DFT results

clean W(110) surface versus an a-SiO2 surface with 4.1 OH groups per nm², initial uptake of HfCl4 after the inhibitor 1,2,4-triazole (100 Pa; a full layer wherever it stays), precursor at 10 Pa | transition-state theory on r2SCAN+rVV10 (no better than guessing on published processes) (remark: this method missed its lab check on sticking probabilities; first steps on ideal surfaces, not a film's selectivity; one patch of a glass that a learned potential made; the slab has a lower form; this approach missed its lab check on selectivity; uptake on W(110) may be too high) | orders of magnitude by which uptake on W(110) is faster than on SiO2 at 150 °C: 0.0 | orders of magnitude by which uptake on W(110) is faster than on SiO2 at 250 °C: 0.0